DFT results

[r2SCAN+U] MgNiSi2O6 (C2/c): vibrational free energy F_vib at T = 50 K = 91 meV/atom, vibrational free energy F_vib at T = 100 K = 90 meV/atom, vibrational free energy F_vib at T = 200 K = 85 meV/atom, vibrational free energy F_vib at T = 298 K = 74 meV/atom, vibrational free energy F_vib at T = 600 K = 9 meV/atom, vibrational free energy F_vib at T = 1000 K = -128 meV/atom